Task: estimate the r2SCAN+rVV10 on r2SCAN geometries result for cleavage through a sheet of Mn on Cu sites in the (111) plane of Cu [Fm-3m] (9.04 Mn per nm² or 1 per 2 primitive cells of the plane, neutral cell, cut between atomic planes 2.06 Å apart) (remark: the same calculation in r2SCAN missed its lab check).
Answer: change in the relaxed work of separation per Mn atom (its segregation energy from the crystal to the new surface, negative if it embrittles) -0.06 eV and relative change in the relaxed work of separation (from the pure crystal's) -2.3 %